Computed values

* bare (110) face of InP, Ru atom (bonded to 4 O) of intact adsorbed RuO4, surface coverage 0.68 nm⁻²: r²SCAN+rVV10 (remark: partly dissociated, with a bond stretched by over 18%; at best metastable, as a reacted form is lower) min. Ru-O bond distance 1.74 Å, largest bonded Ru–O distance 2.10 Å, perpendicular height above the outermost heavy atom of the adsorbate-free substrate 1.4 Å
* Si(001)/SiO2 interface, model 2, Si dangling bond (backed by three Si, a model of the Pb1 centre) with added F near the interface, d_int = 1.1 Å (in Si, from interface #2): HISS (remark: one site in one model; shallow levels aren't counted; a lower structure may be missing) equilibrium charge state for any Fermi level position in the Si gap 0.00 e
* the aqueous cleavage of the Ge-O bond of Ge(OH)3-OGe(OH)3 (a cluster model of GeO2) by acid hydrolysis with H3O⁺, 2 further explicit waters, etchant at 1 mol/L, associative path: B3LYP-D4/C-PCM (remark: this method missed its lab check; probably too high, as the hydronium must stay beside the bond) ΔG at 25 °C from the lower to the upper of the two points defining the ωB97M-V barrier 39.4 kJ/mol
* Ru(Me-amd)(CO)2 adsorbed on Al/Ru-terminated RuAl(110), Me-amd: N,N'-dimethylacetamidinate: RPBE//rev-vdW-DF2 (remark: the same calculation in rev-vdW-DF2 missed its lab check) E_f [Ru(s)/CH4(g)/NH3(g)/H2O(g)/H2(g) references] 8.41 eV
* amorphous InGaZnO_x (In/Ga/Zn molar ratio 2/3/1), Ga atom (bonded to 4 O at 1.82 to 1.89 Å) (the lower in coupling of 2 such), pristine, quenched model 7: HSE06 on r²SCAN geometries (remark: such values missed their lab check; a learned potential made the glass) quadrupole interaction constant C_Q of the ⁷¹Ga nucleus 15.8 MHz
* free-standing (001) slab of monoclinic (P21/c) ZrO2 with 6 cation layers, 2×1, bare, 1 Hf for Zr per cell (54 Å²), dopants in the cation layer just beneath the outermost one: LDA on r²SCAN+rVV10 geometries (remark: not checked against measurements) solution energy (taking up monoclinic HfO2 and giving off monoclinic ZrO2) 0.007 eV per Hf, E_vac offset change vs. undoped film (dopant-side face − far face) 0.02 eV
* dissociation of adsorbed CH3CH2OH into adsorbed CH2CH2OH and H on the Ir(111) surface precovered with 1.9 MeCp ligands per nm², 1.61 nm² surface supercell: r²SCAN+rVV10//rev-vdW-DF2 (remark: the same calculation in rev-vdW-DF2 missed its lab check on clean surfaces' barriers; it binds differently on the clean surface; the clean surface's cell may differ in width) transition-state energy relative to that on the clean surface, both referenced to the gas phase 0.40 eV
* bare Al(111), band of the symmetric Mo-C stretch of C bonded to Mo and O (one mode per cell) at the reacting site after the step Mo(CO)6 → Mo(CO)5* + CO*, 1.1 nm² cell: r²SCAN+rVV10 (remark: the product may have lower forms) mean bond length ⟨r⟩ of the stretching bonds 2.011 Å, axial component of the bond's Cartesian interatomic force constant 9.0 eV/Å²
* missing silicon atom near the interface of pseudomorphic Si0.5Ge0.5 on Si(001), 2.0 Å into Si from interface 1, 4-fold Si-coordinated site: HSE (remark: one site in one model; a nearby site is lower; a lower state of another sort isn't counted; this method missed its lab check) Et − Ev (-1/-2), Si 0.85 eV, EC − Et (-1/-2, Si) 0.28 eV
* rhombohedral barium metatitanate, molybdenum at an interstitial site: HSE (remark: a lower state may be missing; less sure for a partly filled d or f shell; the host's gap is unsure; this method missed its lab check) E(2+/1+) - E_VBM 3.16 eV, E_CBM - E(2+/1+) 1.00 eV, E(1+/1-) - E_VBM 3.70 eV, E_CBM - E(1+/1-) 0.46 eV
* Cu(111) (clean), band of the symmetric N-C stretch of CH3 bonded to N (one mode per cell) at the reacting site after the step SiMe3(NMe2) → SiMe3* + NMe2*, 0.9 nm² supercell: rev-vdW-DF2 (remark: such values missed their lab check in r2SCAN+rVV10; the product may have lower forms) ν̃_harm 898 cm⁻¹
* Pca2₁ HfO2 with an uncompensated oxygen-vacancy concentration of 3.12% of the O sublattice, (001) film, biaxial strain of +2%, Hf32O62 cell, homogeneous reversal via Pbcm in which oxygen passes through the cation planes: r²SCAN (remark: the same calculation in r2SCAN+rVV10 missed its lab check; real films switch at far lower fields) Ec,int from the path's maximum slope, forward direction 16.3 MV/cm, intrinsic coercive field from max. dE/dP along the path, backward switching 16.3 MV/cm
* Ru(0001)-p(2×2)-O (θ = 1/4, hcp sites), surface Ru atom (bonded to 9 Ru, and to F of the adsorbate; 1.2 Å below the adsorbate-free surface's top heavy atom; one of 4 alike) beside the adsorbed product of the step WF6 → WF5* + F*, surface coverage 0.99 nm⁻²: r²SCAN+rVV10 (remark: the product may have lower forms) min. Ru-Ru bond distance 2.56 Å, largest bonded Ru–Ru distance 2.77 Å, surface–adsorbate Ru–F bond length 2.13 Å
* amorphous In-Ga-Zn oxide (In:Ga:Zn = 1:1:2), O vacancy with one H 4.3 Å away (charge 0; as H on metal; the missing O was bonded to 2 In and 2 Zn; the metals nearest to the vacant site are Zn at 1.9 Å, In at 2.1 Å, Zn at 2.2 Å, Zn at 2.6 Å and Zn at 3.2 Å): LAK on r²SCAN geometries (remark: not checked against measurements; a learned potential made the glass; it may ionize in a larger cell; this form is never the stable one in HSE06) standard deviation of the complete electron paramagnetic resonance line shape from hyperfine coupling to indium, gallium and hydrogen nuclei 129.0 mT, rms width of the whole ESR spectrum from In, Ga and H hyperfine coupling with the dominant nucleus omitted 14.7 mT, spin-density participation ratio normalised to a cell of about 160 atoms 0.093
* bare Pd(111), surface Pd atom (bonded to 9 Pd, and to C of the adsorbate; 0.1 Å above the adsorbate-free surface's top heavy atom; one of 2 alike) beside intact adsorbed Mo(CO)6, coverage 0.95 per nm²: r²SCAN on r²SCAN+rVV10 geometries (remark: at best metastable, as a reacted form is lower) initial-state Bader charge of Pd (no core hole) -0.02 e, Bader charge of Pd with the core hole (hole charge included) 0.17 e, range (max − min) of Pd 3d5/2 shifts over like atoms in the initial-state approximation 0.06 eV
* the aqueous cleavage of the Si-Cl bond of Si(SiH3)3-Cl (a cluster model of silicon after a halogen's etch) by HF2⁻, 6 further explicit waters, etchant at 1 mol/L, associative path: ωB97M-V/SMD//B3LYP-D4 (remark: this method missed its lab check; no saddle was found, so a constrained structure stands in for it) electronic energy of TS1 (Si–F bond formation and H transfer) relative to the separated reactants -19.5 kJ/mol, electronic energy of the second transition state (Si–Cl bond breaking) with respect to the isolated reactants -62.5 kJ/mol